formula	symmetry	theory	remark	Pugh's ductility index (B/G)	longitudinal elastic wave velocity (vl) [km/s]	vt [km/s]	mean acoustic wave velocity [km/s]	Debye temperature (ΘD) [K]	minimum lattice contribution to the thermal conductivity [W/(m·K)]
MgHfIn	P63/mmc	DFT-r2SCAN	metallic, and in good metals electrons carry most of the heat	1.41	4.50	2.72	3.00	324	0.72
In-Sn compound In₄Sn₅	No. 12	DFT-r2SCAN	metallic, and in good metals electrons carry most of the heat	2.46	3.18	1.63	1.83	181	0.40
Ta₃InC (tantalum indium carbide)	No. 63	DFT-r2SCAN	metallic, and in good metals electrons carry most of the heat	2.55	4.61	2.34	2.62	310	0.81
Hf5MoSi4	P4/m	DFT-r2SCAN	metallic, and in good metals electrons carry most of the heat	1.45	5.47	3.28	3.63	418	1.0
CaPt₂InSi (calcium platinum indium silicide)	No. 129	DFT-r2SCAN	metallic, and in good metals electrons carry most of the heat	4.09	3.98	1.71	1.93	213	0.57
Sc-Co-Zn compound Sc₃CoZn	No. 69	DFT-r2SCAN	metallic, and in good metals electrons carry most of the heat	3.08	4.83	2.30	2.58	291	0.75
Sc₂TiZnC (scandium titanium zinc carbide)	No. 123	DFT-r2SCAN	metallic, and in good metals electrons carry most of the heat	1.26	7.47	4.64	5.11	595	1.4
Ti₃Ni₃PdAs₄ (titanium nickel palladium arsenide)	No. 6	DFT-r2SCAN	metallic, and in good metals electrons carry most of the heat	2.28	5.68	2.99	3.34	403	1.1